Computed values

crystal  functional  formation energy [eV atom⁻¹]
dolomite-type MnSn(BO3)2  r2SCAN+U  -2.38